Calculated properties

Within HSE06 hybrid DFT, substitutional Se on the I site ($\mathrm{Se_{I}}$) in Li$_3$ClI$_2$ (space group #44) (1 in 10) is found to have a calculated largest eigenvalue gap in the neighborhood of the Fermi level of 3.265 eV, a calculated highest occupied to lowest unoccupied eigenvalue gap of 1.699 eV, a total spin magnetic moment of the cell of 1 μ_B and a largest atomic spin magnetic moment of 0.561 μ_B.

Within PET-OMat-S (machine-learned potential), a neutral Y-on-Ca antisite ($\mathrm{Y_{Ca}}$) in CaYNi$_2$As$_2$ (space group #194) (36-atom cell, from the pure elements) is found to have a formation energy of -0.61 eV.

Substitutional P on the N site ($\mathrm{P_{N}}$) in W$_3$Ni$_2$N (space group #213) (1 in 4) was studied in r2SCAN meta-GGA, where its energy of substitution equals 3.46 eV.

Within EAM (force field), Fe$_3$Co$_5$Pd$_2$ (space group #156) is found to have a bulk modulus B of 160 GPa.

Within GGA-PBEsol, LuAu$_4$ (space group #87) is found to have an average volume per atom of 18.2 Å³/atom.

Hf substituting for Co in B20 CoSi (space group P213) (25% Hf) was studied in r2SCAN+rVV10, where its calculated highest occupied to lowest unoccupied eigenvalue gap equals 0.000 eV.

A neutral Rb vacancy (site 2 of 2) in Rb2Li4SbBi (space group Pmm2) (32-atom cell, from the pure elements) was studied in r2SCAN meta-GGA (remark: doubtful), where its formation energy equals 1.85 eV.

Within HSE06 hybrid DFT, substitutional P on the Ge site ($\mathrm{P_{Ge}}$) in ordered Si$_{0.5}$Ge$_{0.25}$Sn$_{0.25}$ (space group #40) (1 in 8) is found to have a calculated highest occupied to lowest unoccupied eigenvalue gap of 0.000 eV.

Within HSE06 hybrid DFT, substitutional W on the In site ($\mathrm{W_{In}}$) in NaCl-type indium(III) arsenide (1 in 16) is found to have a density of states N(E) averaged over approximately E$_F$ ± 0.4 eV of 0.354 states/eV per atom.

the Ta$_6$WMo$_5$ (001) surface (space group #71) (13.5 Å film) was studied in HSE06 hybrid DFT, where its WF equals 4.72 eV.

Within PET-OMAD-S (machine-learned potential), Y$_3$Au$_2$Zn$_3$ (space group #63) is found to have a bulk modulus B of 79 GPa.

the Ca$_3$Ag$_2$ (100) surface (space group #127) (8.0 Å film) was studied in PET-OMAD-S (machine-learned potential), where its specific surface energy equals 0.64 J/m^2.